Computed values

r2SCAN ΔSCF on HSE06 geometries predicts that an As atom (bonded to 2 Ga at 2.43 to 2.48 Å and 1 Al at 2.65 Å; 0.0 Å from the defect's centre; 0.5 Å into the GaAs from the interface) at an As dangling bond (backed by two Ga) (charge -1; 0.5 Å into the GaAs from the interface) in a stack of Al2O3 on the As-terminated GaAs(001) surface (remark: atoms' shifts narrowly missed their lab check; one small model of the interface) has an As 3d binding energy minus its average over interior sites of the GaAs without the defect of -0.95 eV. PBEsol ΔSCF on r2SCAN geometries predicts that a defect pair of Se on the As site and a vacant Ga site in zinc blende gallium arsenide (charge -2, atom: As with 3 Ga at 2.42 to 2.43 Å, 2.2 Å from the defect) (remark: such values missed their lab check; one k-point can split like atoms by about 0.3 eV) has an As 3d XPS chemical shift relative to the defect-free host of -1.02 eV.